Task: estimate the HSE06+D3(BJ) result for Pd$_{3}$PtS$_{8}$ [P$\bar{3}$m1] (remark: doubtful: it includes the strain energy of another functional's geometry).
Answer: mixing energy relative to PdS$_{2}$ and PtS$_{2}$ in the P$\bar{3}$m1 structure 2.803 meV per atom